Neutral antisite Te on the S sublattice in Pb5S4Te (I4/m) (30 atoms per supercell, pure elements as reference) was studied in PBEsol, where its defect formation energy equals 0.53 eV.
A neutral P-on-As antisite in Sc2AsPO8 (I-4m2) (48-atom cell, from the pure elements) was studied in MACE-MPA-0 (machine-learned potential), where its defect formation energy equals -3.97 eV.